Computed values

When the aqueous cleavage of the Ge-Ge bond of GeH2-Ge on an edge of a ten-atom cage cut from germanium and capped with H, as on a (100) face (a cluster model of germanium) by HF2⁻ (microsolvated by 3 additional H2O, c(etchant) = 1 mol/L, direct path without an adduct) is calculated with r²SCAN-D4/SMD//B3LYP-D4 (remark: this method missed its lab check; no saddle was found, so a constrained structure stands in for it), the Gibbs energy of the first transition state relative to the separated reactants (Ge-F forms, Ge-Ge breaks and 2 H transfers, 25 °C) is 138.5 kJ/mol.

We ran r²SCAN on r²SCAN+rVV10 geometries on the adsorbed product of the step O-H* + O-SnBr3* → (O)2SnBr2* + HBr (earlier: SnBr4 binds at O-H and loses Br as HBr) on am-SiO2 with a surface OH concentration of 4.1 per nm² (adsorbed at an areal density of 0.69/nm²) (remark: one small patch, and a learned potential made the glass; the surface is metastable, as it has a lower form; the product may have lower forms) and found that its shift of the vacuum level by the adsorbate (relative to the adsorbate-free surface) is -0.19 eV.

When N_O near the a-HfO2/a-InGaZn4O7 interface (site in the amorphous InGaZn4O7 film, 2.9 Å off interface 2, bonds to 1 gallium and 3 zinc) is calculated with DFT (r2SCAN) (remark: one site in one model; the glass itself may hold the carrier; includes a wider rearrangement of the stack; not converged with the cell's size; its depth differs with its charge; the same calculation in HSE06 missed its lab check), the transition level above valence band of amorphous InGaZn4O7 (+5/+4) is 0.17 eV, the transition level above valence band of amorphous InGaZn4O7 (+4/+3) is 1.19 eV and the transition level above valence band of amorphous InGaZn4O7 (+3/-1) is 1.21 eV.

We ran LAK on r²SCAN geometries on an O atom (neighbours Zn at 1.90 Å (which has 4 O), In at 2.15 Å (5 O), Zn at 2.17 Å (4 O), In at 2.20 Å (5 O); 2.13 Å from the defect) at an O vacancy holding one H (charge +1; as H on metal; the missing O was bonded to 2 In and 2 Zn; nearest metals Zn at 1.5 Å, In at 2.2 Å, In at 2.3 Å, Zn at 2.3 Å and Zn at 3.4 Å) in amorphous multicomponent oxide with In, Ga and Zn cations in a mole ratio of 3:1:1 (remark: such values missed their lab check; a learned potential made the glass) and found that its quadrupole coupling C_Q of ¹⁷O is -1.47 MHz and its field-gradient asymmetry η is 0.27.

We ran r²SCAN+rVV10 on a free-standing (111) film of 5 cation layers cut from non-polar orthorhombic (Pbcn) ZrO2 (indexed on a 5.0 × 5.6 × 5.2 Å cell, with 2 × (O replaced by NH) on each face per 48 Å² cell) (remark: not checked against measurements; the Pbcn crystal isn't quite a minimum; it may have no barrier to the lower form; sensitive to the arrangement of H; only metastable; the k-mesh can miss a band edge) and found that its electron affinity (from the bulk band edge, mean of both faces) is 1.86 eV.

When the reaction BCl2* → BCl* + Cl* (decomposition of an adsorbed fragment; the group's Cl moves to a surface Si atom that is two bonds from its site, and its B atom bonds to a surface Ge atom that is two bonds from its site) at the two atoms of one dimer (Si-BCl2 and Si-Cl) on otherwise clean Si0.5Ge0.5(001)-(2×1) coherently strained to Si (−2.0% strain) (2.36 nm² simulation cell) is calculated with rev-vdW-DF2//r²SCAN+rVV10 (remark: not checked against measurements; a state with two lone dangling bonds may have a lower, spin-polarized form; one random arrangement of the alloy), the reaction energy is 0.52 eV.

When the Si–O bond-breaking reaction in NH3-assisted aqueous hydrolysis of a low-k organosilicate, modeled by the Si(CH3)2(OH)-OSi(OH)3 cluster (extra explicit waters: 3, etchant: 1 M, mechanism: associative) is calculated with PBE0-D3(BJ)/SMD//B3LYP-D4 (remark: this method missed its lab check; the change with temperature is unreliable), the log10 of the Eyring rate per bond in s⁻¹ (80 °C, 1 mol/L of etchant) is -2.1.

When an O atom (bonded to 2 In and 1 Ga; 3.21 Å from the defect) at interstitial H (charge -1; as H on metal; nearest metals In at 1.8 Å, In at 2.1 Å, In at 3.1 Å, Ga at 3.3 Å and Ga at 3.3 Å) in amorphous indium gallium oxide with an atomic In:Ga ratio of 1:1 is calculated with DFT (r2SCAN) (remark: such values missed their lab check; a learned potential made the glass; usually not the lowest form at this charge; includes a lasting rearrangement of the glass), the quadrupole coupling C_Q of ¹⁷O is 2.84 MHz and the field-gradient asymmetry η is 0.74.

We ran PBEsol on HSE06 geometries on vanadium incorporated on the Si sublattice paired with B incorporated on the C sublattice in 4H-SiC (4H polytype, charge -1, spin 1/2, on the quasi-cubic site of C and the quasi-cubic site of Si, about Cs symmetry, nucleus: Si with 4 C at 1.86 to 1.90 Å, 3.0 Å from the atom with the most spin, mean of 2 alike) (remark: a mean over unlike nuclei or directions; sensitive to the k-mesh; the isotropic part lacks core polarization) and found that its isotropic ²⁹Si hyperfine coupling a is -36.2 MHz and its axial ²⁹Si hyperfine coupling b (A∥ = a + 2b) is -0.83 MHz.

We ran harmonic transition-state theory on optB88-vdW//rev-vdW-DF2 on Si3H8(a) → SiH3SiHSiH3(a) + H(a) on Si-terminated Mo3Si(110) predosed to a coverage of 17.0 O atoms/nm² (periodic surface cell of 1.35 square nanometres) (remark: the same calculation in rev-vdW-DF2 missed its lab check on clean surfaces' barriers; the layer has a lower arrangement that the search missed; the saddle has no imaginary mode on a rigid slab; the surface itself rearranges; counts from the reactant's rearranged layer; the top may be too high, as its layer is in a higher form than the reactant's; the search may have missed a lower arrangement of the layer; may include a further rebuilding of the surface; may be too fast, as any rise to the separated fragments isn't counted) and found that its log10 of the reaction probability per collision from the gas (300 °C, if the layer doesn't block it) is -11.4.

We ran RPBE-D3//r²SCAN+rVV10 on SiH2(NEt2)2 adsorbed on bare β-Ga2O3(010) (adsorbed without dissociation, 0.49/nm²) (remark: not checked against measurements; partly dissociated, with a bond stretched by over 18%; the surface is metastable, as it has a lower form; at best metastable, as a reacted form is lower in r2SCAN+rVV10) and found that its adsorption energy (negative if bound) is -2.38 eV.

When a shorted capacitor of polar (Pca21) Hf0.5Zr0.5O2 (001) between Ta-ended TaN(111) electrodes (8 cation planes thick, ordered alloy, rock-salt TaN strained to fit the film, abrupt single-domain model, polarization counted from cubic fluorite, with 1/2 O added for each outermost cation at its top interface, polarized away from the top interface) is calculated with LDA on r²SCAN+rVV10 geometries (remark: not checked against measurements; an electrode reconstructed), the out-of-plane electric field in the film (negative if it opposes the polarization) is 5.6 MV/cm.

We ran BEEF-vdW on rev-vdW-DF2 geometries on an ordered monolayer of the carboxylic acid C7H5F9O2 (R-COOH → RCOO* + ½ H2, R = 1H,1H,2H,2H-perfluorohexyl) on bare RuAl(110) (remark: this kind of calculation missed its lab check; r2SCAN+rVV10's magnetism here may be an artefact) and found that its packing density with the lowest energy per molecule (out of 2.28, 2.66 and 3.19) is 3.19 molecules/nm².

When the reaction Pb (adatom) + Si (top layer) → Pb (top layer) + Si (adatom) (incorporation of an adatom) on adsorbate-free Si(001)-(2×1) strained biaxially by −3.0% in the surface plane (2.22 nm² simulation cell) is calculated with HSE06-D3(BJ)//r²SCAN+rVV10 (remark: not checked against measurements), the incorporation energy (negative if favourable) is 0.41 eV.

We ran r²SCAN with HSE06 band edges on Ir on Zn's site in zinc-blende ZnS [F-43m] (remark: spin-orbit coupling matters here, and is left out; less sure for a partly filled d or f shell; the host's gap may be too narrow) and found that its transition level above valence band (+2/+1) is 0.49 eV, its transition level below conduction band (+2/+1) is 2.89 eV, its transition level above valence band (+1/0) is 1.07 eV, its transition level below conduction band (+1/0) is 2.30 eV, its transition level above valence band (0/-1) is 2.56 eV and its transition level below conduction band (0/-1) is 0.82 eV.

When the F_i defect in rock-salt PbSe is calculated with r²SCAN+rVV10, the Bader charge of the F atom (defect charge -1) is -0.82 e.

We ran DFT (PBEsol) on a perovskite BaTiO3/BaZrO3 (001) superlattice (2:2 cation layers per repeat, no external stress) (remark: not checked against measurements) and found that its energy relative to 0.5 perovskite BaTiO3 + 0.5 perovskite BaZrO3 is 32.4 meV per formula unit.

When the etch step (*Ge)GeF3 + HF(g) → *GeH + GeF4(g) (HF breaking the last Ge-Ge back bond) on Ge(111), with one H on each top Ge atom (1.25 nm² cell) is calculated with transition-state theory on r²SCAN+rVV10 (remark: this method missed its lab check on barriers), the log10 of the rate of crossing the barrier in s⁻¹ (from the gas at 1 Torr, per free site, 25 °C) is -22.9, the log10 of the rate of crossing the barrier in s⁻¹ (from the gas at 1 Torr, per free site, 250 °C) is -12.0, the log10 of the rate of crossing the barrier in s⁻¹ (from the gas at 1 Torr, per free site, 600 °C) is -6.1, the log10 of the rate constant of crossing the barrier in s⁻¹ (from the adsorbed state, 25 °C) is -19.3, the log10 of the rate constant of crossing the barrier in s⁻¹ (from the adsorbed state, 250 °C) is -5.9 and the log10 of the rate constant of crossing the barrier in s⁻¹ (from the adsorbed state, 600 °C) is 1.2.

When V_O–Zn_Sn in tetragonal rutile SnO2 (charge +1, spin 1/2, about Cs symmetry, nucleus: Zn with 4 O at 1.93 to 2.07 Å, part of the defect, 2.3 Å from the atom with the most spin) is calculated with r²SCAN on HSE06 geometries (remark: the isotropic part lacks core polarization), the isotropic ⁶⁷Zn hyperfine coupling a is -5.31 MHz and the axial ⁶⁷Zn hyperfine coupling b (A∥ = a + 2b) is 0.21 MHz.

We ran DFT (r2SCAN) on Mg substituting for Al at the coincidence interface of Al-terminated θ-CuAl2(001) with TiN(001) (most stable site, one solute atom per 0.72 nm², matched at 1:4 surface cells, rotated by 0°, TiN strained by 0.3% and 0.3%) (remark: an idealized interface, with no sites tried inside the TiN) and found that its shortest Mg-N distance from the solute is 2.12 Å, its shortest Mg-Cu distance from the solute is 2.51 Å, its shortest Mg-Al distance from the solute is 2.79 Å, its Bader charge of the Mg solute is 1.57 e and its Voronoi volume of the Mg solute is 16.5 Å³.

We ran DFT (r2SCAN) on Ni at the coincidence heterointerface of Ir(111) on Si-terminated 3C-SiC(111) (one impurity atom per 0.77 nm², near-coincidence match of 4:3 surface cells, in-plane rotation 30°, misfit accommodated by straining SiC 1.9% and 1.9%) (remark: this method missed its lab check; an idealized interface, with no sites tried inside the SiC; the conductor would break within itself first; includes a transfer of charge that parted faces wouldn't have) and found that its Rice-Wang change in the work of separation per solute atom (negative if embrittling) (solute on the SiC fracture surface) is 0.40 eV and its change in the work of separation per area (solute on the SiC fracture surface) is 0.08 J/m².

When an ordered monolayer of the thiol C6H6S (R-SH → RS* + H*, R = phenyl, H* on a surface anion) on bare tetragonal SrTiO3(001), TiO2-ended (2.2 molecules/nm², 2 per cell) is calculated with rev-vdW-DF2 (remark: this kind of calculation missed its lab check; such changes were mostly too negative), the change in work function on coating (the step in the vacuum level, with no band bending) is 0.39 eV.

When a bismuth atom occupying an aluminum lattice site in rhombohedral lanthanum aluminium oxide [R-3c] (total magnetic moment 0 μB for q = +2 and 1 μB for q = +1) is calculated with HISS (remark: one charge is never the lowest (negative U); such values missed their lab check), the emission width at 0 K (hole capture at charge +1) is 0.70 eV.

We ran hybrid DFT (HSE06) on the Ge_Sb defect in Al2SbAs [P-4m2] (ordered alloy, chemical potentials referenced to the elemental phases) (remark: not converged with the cell's size; not checked against measurements) and found that its formation energy with Fermi level at valence band top (charge 0) is 1.29 eV.

We ran DFT (r2SCAN) on H_i–V_Zn in zinc-blende ZnSe (charge -1, C3v symmetry, atom: the defect's H, with 1 Se as neighbours) and found that its single-atom (Einstein) wavenumber (stiffest axis, with all other atoms held) is 2251 cm-1, its single-atom (Einstein) wavenumber (middle axis, with all other atoms held) is 480 cm-1 and its single-atom (Einstein) wavenumber (softest axis, with all other atoms held) is 479 cm-1.

We ran a collision-limit estimate on r²SCAN-D4//PBE0-D3(BJ) on the gas-phase reaction Sc(OMe)3 → Sc(OMe)2 + OMe (remark: not checked against measurements) and found that its log10 of an upper bound on the high-pressure rate constant in s⁻¹ (200 °C) is -31.2, its log10 of an upper bound on the high-pressure rate constant in s⁻¹ (300 °C) is -22.4 and its log10 of an upper bound on the high-pressure rate constant in s⁻¹ (400 °C) is -16.3.

We ran harmonic transition-state theory on r²SCAN+rVV10//rev-vdW-DF2 on the reaction MoCp2* → Mo(Cp)* + (Cp)* on Si-terminated hexagonal MoSi2(10-11) (remark: the same calculation in rev-vdW-DF2 missed its lab check on barriers; the surface itself rearranges) and found that its log10 of the forward rate constant in s⁻¹ (200 °C) is 0.6, its log10 of the forward rate constant in s⁻¹ (300 °C) is 2.9 and its log10 of the forward rate constant in s⁻¹ (400 °C) is 4.6.

When polar orthorhombic (Pca21) Hf0.5Zr0.5O2 with N on 3.12% of the anion sites and compensating vacancies on 1.56% of the O sites ((111) layer biaxially strained by +2%, one Hf16Zr16O61N2 quasirandom cell, no configurational averaging) is calculated with DFT (LDA) (remark: not checked against measurements), the mean static permittivity (at fixed strain) is 24.9, the static permittivity normal to the film (at fixed strain) is 23.4, the mean optical permittivity is 5.41, the static permittivity along the long axis a (at fixed strain) is 21.7, the static permittivity along b (at fixed strain) is 26.5 and the static permittivity along the polar axis c (at fixed strain) is 26.6.

When cyclo[C(CH2CH3)(O)CHCHCHCH](ad) → C5H4Et(ad) + O(ad) on iridium (100) is calculated with optB88-vdW//rev-vdW-DF2 (remark: the same calculation in rev-vdW-DF2 missed its lab check), the activation barrier from the adsorbed reactant is 0.59 eV.

When a Zr atom (bonded to 1 N at 1.95 Å and 6 O at 2.12 to 2.37 Å; bonded to the added N; 1.5 Å into the orthorhombic Hf0.5Zr0.5O2 from the interface) at an O vacancy with added N (charge -1; 0.8 Å into the orthorhombic Hf0.5Zr0.5O2 from the interface) in a stack of Hf0.5Zr0.5O2 (orthorhombic, (100) orientation) on SiO2 (amorphous) is calculated with r²SCAN ΔSCF on HSE06 geometries (remark: atoms' shifts narrowly missed their lab check; one small model of the interface; the alloy is an ordered stand-in), the core-level Zr 3d binding-energy shift (relative to the mean line inside the orthorhombic Hf0.5Zr0.5O2 without the defect) is -1.33 eV.

When a 4-atom Mg cluster on bare AlN(10-10) (lowest flat-lying form) is calculated with r²SCAN+rVV10 (remark: the flat form isn't level), the shortest Mg-Mg distance within the cluster is 2.86 Å, the shortest distance to a surface N atom is 2.01 Å, the net Hirshfeld spin moment on the cluster is 0.1 μB and the adhesion energy against the free cluster frozen in this shape (positive if bound) is 6.30 eV.

When K diffusion by exchange with a vacancy in ZrB2 [P6/mmm] (substitutional on the Zr site, paired with V_Zr) is calculated with DFT (r2SCAN), the Bader charge of K (in the lowest state) is 0.55 e, the magnetic moment of K (in the lowest state) is 0 μB, the relaxation volume (in the lowest state) is 4.0 Å³, the shortest K-B distance (in the lowest state) is 2.57 Å and the shortest K-Zr distance (in the lowest state) is 3.07 Å.